| compound | symmetry | system | theory | remark | E_f [eV/atom] |
|---|---|---|---|---|---|
| MnFeC2O6 | R-3 | 1 + 1 superlattice | WC | not the ground state; doubtful: it includes the strain energy of another functional's geometry | -1.32 |
| MoTa₂ | Fmmm | - | SevenNet-0 (machine-learned potential) | - | -0.16 |